Calculated properties

A (110) slab of tetragonal TiVAl₂ intermetallic in No. 123 (5.8 Å thin film) was studied in DFT (LDA), where its work function equals 4.05 eV. Within DFT (r2SCAN), La2PtSn2 in C2/m is found to have a shortest distance between two atoms of 2.741 Å. Hf3CoGe2 in Pnma was studied in DFT (r2SCAN), where its lattice constant a equals 10.57 Å, its lattice constant b equals 3.856 Å, its lattice constant c equals 10.41 Å, its density equals 11.58 g/cm³, its mean distance to the nearest neighbour equals 2.506 Å and its shortest distance between two atoms equals 2.363 Å. A (001) slab of monoclinic LaIn₃Bi₂ intermetallic in No. 15 (9.2 Å thin film) was studied in hybrid DFT (HSE06), where its work function equals 3.83 eV. Within hybrid DFT (HSE06), the point defect Sc_Y in monoclinic YRuAl₁₁ intermetallic in No. 12 (sublattice concentration 1/4) is found to have a density of states within about 0.4 eV of the Fermi level of 0.352 states/eV per atom. Within hybrid DFT (HSE06), a (100) slab of tetragonal titanium tantalum silicide (TiTa₂Si₂) in No. 127 (9.9 Å thin film) (remark: doubtful: it includes the strain energy of another functional's geometry) is found to have a surface energy of 3.15 J/m². Within hybrid DFT (HSE06), tetragonal Fe₁₃Co₂Pt intermetallic in No. 123 (remark: doubtful: it includes the strain energy of another functional's geometry) is found to have a formation energy of -0.20 eV per atom. The point defect Pd_Cu in tetragonal MgTiCu₄In₂ intermetallic in No. 123 (sublattice concentration 1/16) was studied in HISS, where its density of states within about 0.4 eV of the Fermi level equals 0.270 states/eV per atom. Within r2SCAN+SOC, the point defect Al_In (6-fold site) in brownmillerite-type Sr₂In₂O₅ (sublattice concentration 1/8) (remark: doubtful: it includes the strain energy of another functional's geometry) is found to have a substitution energy of -3.36 eV. Within DFT (LDA), a neutral Cu vacancy in Ca2Pt3Cu in R-3m (24-atom cell) is found to have a density of states within about 0.4 eV of the Fermi level of 0.506 states/eV per atom. The point defect K_Sr in orthorhombic Sr₂Ag₃AlSn₄ intermetallic in No. 21 (sublattice concentration 1/6) was studied in SOGGA, where its density of states within about 0.4 eV of the Fermi level equals 0.284 states/eV per atom. The neutral point defect V_Au (8-fold site) in rhombohedral Mg₄Au₃Cu intermetallic in No. 166 (32-atom simulation cell) was studied in DFT (r2SCAN), where its mean outward shift of the defect site's first shell of neighbours equals -0.029 Å and its largest shift of a host atom equals 0.029 Å. Within MS-PBEl, the (0001) surface of Cu3In in P63/mmc (4.3 Å film) is found to have a work function of 4.37 eV. Within PET-OMat-S (machine-learned potential), the neutral point defect V_Si (5-fold site) in tetragonal magnesium lanthanum rhodium silicide (MgLa₂Rh₄Si₃) in No. 115 (relative to the pure elements, supercell of 30 atoms) is found to have a formation energy of 2.96 eV. A (101̄0) slab of trigonal CaAu₂AgZn₂ intermetallic in No. 164 (7.7 Å thin film) was studied in SG4, where its work function equals 4.27 eV. A (100) slab of tetragonal aluminum titanium tantalum oxide (AlTiTaO₆) in No. 102 (9.2 Å thin film) was studied in SevenNet-0 (machine-learned potential), where its surface energy equals 0.89 J/m².